We ran HSE on Rb2Sn2(NH3) (P2_1/c, no. 14) and found that its calculated smallest direct band-gap energy E_g,dir is 1.73 eV, its calculated electronic band gap E_g with SOC included is 1.67 eV and its calculated E_g^dir (with SOC) is 1.69 eV.
We ran HSE on PbNb(PO4)2 (C2/m, no. 12) and found that its calculated smallest direct band-gap energy E_g,dir is 2.32 eV.
When TlMnF4·H2O (C2/c) is calculated with r²SCAN+U, the calculated smallest direct band-gap energy E_g,dir is 1.94 eV and the calculated electronic band gap E_g with SOC included is 1.90 eV.
When CsTlSbF5 (Cmcm) is calculated with HSE, the calculated smallest direct band-gap energy E_g,dir is 5.36 eV, the calculated electronic band gap E_g with SOC included is 5.18 eV and the calculated E_g^dir (with SOC) is 5.18 eV.